| compound | system | method | remark | electric quadrupole coupling constant C_Q of the O-17 nucleus [MHz] |
|---|---|---|---|---|
| amorphous InGaZnO4 (cooled at 3 K/ps) | O atom (bonded to 2 In and 1 Zn at 1.96 to 2.11 Å), defect-free, quenched sample 8 | HSE06 on r2SCAN geometries | such values missed their lab check; a learned potential made the glass; the sign means little, as η is near 1 | 4.99 |